{"compound": "YLuO3", "space_group": "R-3", "system": "(10-11) surface, 9.3 Å film", "method": "HSEsol", "calculated minimum direct energy gap [eV]": 4.357}
{"compound": "Ni2ZrGe2", "space_group": "P4/nmm", "system": "(100) surface, 5.7 Å film", "method": "TM", "calculated energy band gap [eV]": 0.00}
{"compound": "ScHfIrCo", "space_group": "F4̄3m, cubic", "system": "neutral He interstitial (Heᵢ), 32-atom cell, chemical potentials of the pure elements", "method": "optPBE-vdW", "remark": "doubtful: it includes the strain energy of another functional's geometry", "formation enthalpy [eV]": 3.95}
{"compound": "ordered Mg₀.₅Cd₀.₂₅Zn₀.₂₅O", "space_group": "P4/mmm, tetragonal", "system": "neutral Zn monovacancy (V_Zn), calculated in a cell of 32 atoms", "method": "r2SCAN+rVV10", "remark": "doubtful: the moment doesn't fit the electron count, so bands are partly filled on this k-mesh", "calculated largest spacing between adjacent energy levels near the Fermi level [eV]": 1.900, "calculated energy gap between occupied and unoccupied states [eV]": 0.000}
{"compound": "PdSnSe4", "space_group": "C2/m", "system": "neutral Sn-on-Se antisite (next to 1 Pd and 2 Sn), 36-atom cell", "method": "rVV10", "calculated energy gap between occupied and unoccupied states [eV]": 0.000}
{"compound": "CaZnAsCl", "system": "sheet", "method": "HSEsol", "electron affinity (EA) [eV]": 3.58}
{"compound": "Pb₂CdSe₂Te", "space_group": "P3̄m1, trigonal", "system": "neutral Pb monovacancy (V_Pb), 24-atom cell, chemical potentials of the pure elements", "method": "GGA-PBEsol", "formation enthalpy [eV]": 1.89}
{"compound": "ordered Si₀.₅Ge₀.₂₅Sn₀.₂₅", "space_group": "P1, triclinic", "system": "substitutional Mg impurity at the Sn site (Mg_Sn) (next to 4 Si), 1 out of 8", "method": "HSE", "calculated largest spacing between adjacent energy levels near the Fermi level [eV]": 0.456}
{"compound": "Mg₅In", "space_group": "C2, monoclinic", "method": "r²SCAN", "a-axis length [angstrom]": 3.241, "b-axis lattice constant [angstrom]": 16.32, "cell parameter along the c axis [angstrom]": 5.123}
{"compound": "W2SeTe3", "space_group": "P-3m1", "system": "neutral Te interstitial, 48-atom cell", "method": "r²SCAN", "remark": "doubtful: the cells may differ in a second way, such as a distortion that only some of them made, so their differences needn't come from the stated change", "calculated energy gap between occupied and unoccupied states [eV]": 0.100}
{"compound": "SrZrO₃(001)", "space_group": "C2/c, monoclinic", "system": "slab thickness = 8.3 Å", "method": "HLE16", "electron affinity (EA) [eV]": 2.59}
{"compound": "Zr₄Au₃In", "space_group": "P4/mmm, tetragonal", "system": "neutral native Au interstitial (Auᵢ), calculated in a cell of 32 atoms", "method": "r2SCAN+SOC", "mean density of states in a window of roughly ±0.4 eV centred on E_F [states/eV per atom]": 0.845}
{"compound": "La3Pt3InSn2", "space_group": "Amm2", "method": "MACE-MPA-0 (machine-learned potential)", "bulk modulus B [GPa]": 85}
{"compound": "LaCe₃Pt₁₆In₄", "space_group": "P4̄3m, cubic", "method": "r2SCAN+rVV10", "calculated energy band gap [eV]": 0.00}
{"compound": "D022 Pd₃In", "system": "substitutional Sn impurity at the In site (Sn_In), 1 out of 8", "method": "DFT-LDA", "remark": "doubtful: the average over energy may be far from the value at the Fermi level itself, and can even change the other way", "mean density of states in a window of roughly ±0.4 eV centred on E_F [states/eV per atom]": 0.514}
{"compound": "Sc₂BiTe", "space_group": "R3̄m, rhombohedral", "method": "PET-MAD-S 1.6 (machine-learned potential)", "bulk modulus B [GPa]": 59}
{"compound": "HfZr₂(001)", "space_group": "Cmcm, orthorhombic", "system": "slab thickness = 7.6 Å", "method": "GAM", "electron work function [eV]": 4.08}
{"compound": "RbMgSbBr₆(112̄0)", "space_group": "P312, trigonal", "system": "slab thickness = 3.5 Å", "method": "HSE", "remark": "doubtful: the cell's symmetry or starting geometry may have kept it from a lower structure", "electron affinity (EA) [eV]": 4.00}
{"compound": "ZnS", "space_group": "Cm, monoclinic", "system": "substitutional Si impurity at the S site (Si_S) (site 4 of 5), 1 out of 20", "method": "r²SCAN", "a-axis length [angstrom]": 6.580, "b-axis lattice constant [angstrom]": 3.799, "cell parameter along the c axis [angstrom]": 15.91, "average nearest-neighbor distance at the 4-coordinate dopant site [angstrom]": 2.398, "ΔV_atom/V_atom [%]": 0.598}
{"compound": "TaNb₂Co₉(0001)", "space_group": "R3̄m, rhombohedral", "system": "slab thickness = 6.2 Å", "method": "r²SCAN", "remark": "doubtful", "electron work function [eV]": 4.92}
{"compound": "Mg3Au12In", "space_group": "P4/mmm", "method": "optB88-vdW", "mean density of states in a window of roughly ±0.4 eV centred on E_F [states/eV per atom]": 0.312}
{"compound": "CaYNi2As2", "space_group": "P63/mmc", "system": "Zn substituting for Ni, 1 in 12", "method": "GGA-PBEsol", "substitution energy E_sub [eV]": 0.41}
{"compound": "Sr₂MgPoO₆", "space_group": "C2/m, monoclinic", "system": "substitutional Br impurity at the Po site (Br_Po), 1 out of 4", "method": "GGA-PBEsol", "substitution energy E_sub [eV]": 4.32}
{"compound": "Ag2Cu7Al3", "space_group": "Imm2", "method": "GGA-PBEsol", "mean density of states in a window of roughly ±0.4 eV centred on E_F [states/eV per atom]": 0.287}
{"compound": "Zr5Ag", "space_group": "P4/mmm", "system": "(101) surface, 9.2 Å film", "method": "v2-sregTM", "electron work function [eV]": 3.50}
{"compound": "CaRhN", "space_group": "P4/mmm, tetragonal", "method": "PET-MAD-S 1.6 (machine-learned potential)", "remark": "without LO-TO splitting", "ω_max(Γ) [cm⁻¹]": 816}
{"compound": "PdAuAg₆", "space_group": "P6̄m2, hexagonal", "system": "substitutional Zn impurity at the Au site (Zn_Au), 1 out of 6", "method": "DFT-LDA", "remark": "doubtful: it includes the strain energy of another functional's geometry", "substitution energy E_sub [eV]": -0.10}
{"compound": "Zr₄InN₃", "space_group": "P6₃/mmc, hexagonal", "system": "neutral N monovacancy (V_N) (site 1 of 2), 48-atom cell, chemical potentials of the pure elements", "method": "GGA-PBEsol", "formation enthalpy [eV]": 3.61}
{"compound": "Tl₃BO₃", "space_group": "P6₃/m, hexagonal", "method": "HSE", "calculated largest spacing between adjacent energy levels near the Fermi level [eV]": 2.112, "calculated energy gap between occupied and unoccupied states [eV]": 2.112}
{"compound": "CsAsF₄(100)", "space_group": "C2, monoclinic", "system": "slab thickness = 11.4 Å", "method": "r2SCAN-L", "electron affinity (EA) [eV]": 1.85}
{"compound": "CoCu₂(112̄0)", "space_group": "P6̄m2, hexagonal", "system": "slab thickness = 7.4 Å", "method": "HSE", "remark": "doubtful", "electron spin polarization in an energy window around E_F [%]": -5.88}
{"compound": "Pb₇S₅Se₂", "space_group": "I4/mmm, tetragonal", "system": "neutral Pb-on-Se antisite defect (Pb_Se), 28-atom cell, chemical potentials of the pure elements", "method": "DFT-LDA", "formation enthalpy [eV]": 1.95}